DFT results

## (0001)-oriented β-Si₃N₄ with surface concentrations of 6.0 × 10¹⁴ NH₂/cm² and 6.0 × 10¹⁴ NH/cm², N atom (in F4H3MoN2; bonded to H, N and Mo) of the adsorbed product of the step N-MoF5* + N2H4 → N-MoF4(NHNH2)* + HF (earlier: MoF6 binds at N-H and loses F as HF), adsorbed at an areal density of 0.67/nm²
r2SCAN ΔSCF on r2SCAN+rVV10 geometries results
remark: not checked against measurements; the product may have lower forms; less sure, as electrons probably drifted into a level that the hole pulls down
N 1s binding energy shift relative to N bonded to 2 H and N in gas-phase N₂H₄: -2.91 eV
N 1s BE shift due to final-state effects (ref. N bound to 2 H and N in N₂H₄ vapour): -3.02 eV

## P21/c Hf₀.₅Zr₀.₅O₂ co-doped with 3.12% La and 3.12% Y on the cation sublattice, charge-compensated by vacancies on 1.56% of O sites, unstressed, disorder represented by a single Hf₁₅Zr₁₅LaYO₆₃ quasirandom cell
r2SCAN+rVV10 results
remark: not checked against measurements
Hill-averaged bulk modulus: 168 GPa
shear modulus (Voigt–Reuss–Hill average): 92 GPa

## Ti₂Rh (space group I4/mmm)
TASK results
remark: not checked against measurements
SF, summed over both spins: 20.5 Å⁻²
average carrier speed at the Fermi level: 5.21 ×10⁵ m/s
g(EF), electronic density of states per atom at the Fermi level: 0.375 states/(eV atom)

## amorphous HfO2 between TiN(001) electrodes with 5.2 more O per nm², model's 39 Ti atoms bonded to six N in the electrode in a stack
PBEsol on r2SCAN geometries results
remark: atoms' shifts narrowly missed their lab check; one small model of the interface; the stack has a lower, rebuilt form
mean initial-state Ti 2p CLS relative to the average BE in the electrode interior: 0.09 eV
lowest initial-state Ti 2p chemical shift referenced to the mean peak position inside the electrode: -0.05 eV
maximum initial-state Ti 2p core-level shift relative to the mean line inside the electrode: 0.24 eV

## hydroxylated (1̄11) surface of monoclinic ZrO₂ with 4.5 bridging OH groups per nm², band of the symmetric Si-C stretch of CH3 bonded to Si (one mode per cell) at the reacting site after the step O-H* + SiMe3(NMe2) → O-SiMe3* + HNMe2, A_cell = 1.3 nm²
DFT (PBEsol) results
remark: not checked against measurements; the product may have lower forms; rough, from few k-points
integrated IR absorption intensity per cell, summed over both in-plane polarisations: 0.8 km/mol

## hydrogen-passivated silicon (001) surface with 2×1 periodicity, reaction GeH4(g) + H* → GeH3* + H2(g) (exchange with a surface group; the molecule's Ge atom gives one of its own H atoms to the leaving group, and takes the surface's) at a surface Ge atom next to Ge, lateral cell area of 2.36 nm²
transition-state theory on ωB97M-V//r2SCAN+rVV10 results
remark: not checked against measurements; a lower path may exist
log10 of the number of barrier crossings per second per free site from the gas at 1 Torr, 400 °C: -10.1
log10 of the number of barrier crossings per second per free site from the gas at 1 Torr, 600 °C: -6.5
log10 of the number of barrier crossings per second per free site from the gas at 1 Torr, 800 °C: -4.2
log10 of the number of barrier crossings per second per free site from the gas at 1 Torr, 1000 °C: -2.7
common logarithm of the rate constant in s⁻¹ for the adsorbed reactant to cross the barrier at 400 °C: -2.7
common logarithm of the rate constant in s⁻¹ for the adsorbed reactant to cross the barrier at 600 °C: 1.0

## otherwise H-passivated Si(001)-2×1 surface, reaction SiH3* + H* → SiH2* + H2(g) (elimination from an adsorbed fragment; the group's H leaves with the other site's H) at the two atoms of one dimer (Si-SiH3 and Si-H), lateral cell area of 2.36 nm²
RPBE//r2SCAN+rVV10 results
remark: not checked against measurements
energy of reaction to the separated products, best of the sites examined: 1.20 eV

## gas-phase dissociative ionization e⁻ + TiCp(OMe) → TiCp + OCH3⁺ (rearranged) + 2 e⁻
ωB97M-V//ωB97X-D3(BJ) results
remark: not checked against measurements; a ground state's spin is unsure
thermodynamic threshold (T = 0 K): 12.16 eV